First-principles data

We ran r²SCAN on a (001)-oriented surface of Ca<sub>2</sub>O(SO<sub>4</sub>) (C2/m) (O-terminated, with OS beneath) and found that its outer atoms move out from slab middle (O) is -0.34 Å.
When a Lu self-interstitial (Lu<sub>i</sub>) in fergusonite lutetium niobate is calculated with HSE06, the transition level above valence band (+3/+2) is 3.57 eV and the transition level below conduction band (+3/+2) is 1.66 eV.
We ran r2SCAN with HSE06 band edges on a Sn-on-Bi substitution (SnBi) in tetragonal beta-bismuth oxide (in the growth that favours it most) (remark: further charges may be stable) and found that its formation energy with Fermi level in mid gap is 0.78 eV.
We ran r2SCAN+rVV10 on SrCaCuAl (R3m) and found that its layer thickness between outermost nuclei is 3.80 Å, its layer strain when freed is 1.3 %, its layer spacing in the crystal is 7.63 Å and its shortest contact between layers is 4.39 Å.
When a Hg self-interstitial (Hg<sub>i</sub>) in MgHgO<sub>2</sub> (R-3m) is calculated with r2SCAN with HSE06 band edges, the zero phonon line (hole capture at charge +1) is 1.99 eV, the relaxation energy (hole capture at charge +1) is 0.59 eV, the mean phonon energy (hole capture at charge +1) is 44 meV, the lower bound on the Huang Rhys factor (hole capture at charge +1) is 13.4, the classical barrier to nonradiative capture (hole capture at charge +1) is 0.83 eV and the emission peak if radiative (hole capture at charge +1) is 1.40 eV.
We ran HSE06 on a P–C defect pair (PSi–CSi) in 4H-silicon carbide (P6<sub>3</sub>mc) and found that its transition level above valence band (+1/-1) is 2.97 eV and its transition level below conduction band (+1/-1) is 0.17 eV.
When a Sb–Al defect pair (SbSn–AlSn) in tetragonal rutile tin dioxide is calculated with r²SCAN, the lowest energy found relative to the nearest pair (charge 0, 4.76 Å apart) is 0.13 eV.
When a (001)-oriented surface of YPdGa (Pnma) (Ga-terminated, with Pd beneath) is calculated with r²SCAN, the outer atoms move out from slab middle (Ga) is -0.08 Å.
When a (01-12)-oriented surface of kutnohorite CaMn(CO<sub>3</sub>)<sub>2</sub> (terminated by a half-occupied layer of O, with a half-occupied layer of C<sub>2</sub>O<sub>2</sub>, a half-occupied layer of O and CaMn beneath) is calculated with r2SCAN+U, the tensile surface stress averaged over directions is 0.5 N/m.
When the (111) surface of α-Sn (Fd-3m) (ending in Sn over Sn) is calculated with r²SCAN, the work function is 4.5 eV. As measured, Sn (A5, I41/amd) has a work function of 4.31 eV (photoelectric).
When a Cl-on-Se substitution (ClSe) in BaB<sub>2</sub>Se<sub>6</sub> (Cmce) (site 16g at 0.21 0.19 0.59) is calculated with r2SCAN with HSE06 band edges, the zero phonon line (electron capture at charge 0) is 1.67 eV, the relaxation energy (electron capture at charge 0) is 0.67 eV, the mean phonon energy (electron capture at charge 0) is 30 meV, the classical barrier to nonradiative capture (electron capture at charge 0) is 0.37 eV, the emission peak if radiative (electron capture at charge 0) is 1.00 eV and the emission width at 300 K (electron capture at charge 0) is 0.46 eV.
When an Al antisite on the Zn site (AlZn) in defect chalcopyrite zinc aluminum selenide (in the growth that favours it most) is calculated with r2SCAN with HSE06 band edges (remark: further charges may be stable), the formation energy with Fermi level at valence band top (charge +1) is -2.03 eV and the formation energy with Fermi level at valence band top (charge -1) is 4.15 eV.